First-principles data

DFT (PBEsol) predicts that ordered In0.5Ga0.25Al0.25N (P3m1) (under biaxial strain of +1% in the (0001) plane, other dimensions fixed) has a hole mass (harmonic mean over directions) of 0.254 m_e, an energy relative to the unstrained cell of 2.737 meV/atom and a mean in-plane stress, positive in tension of 3.474 GPa.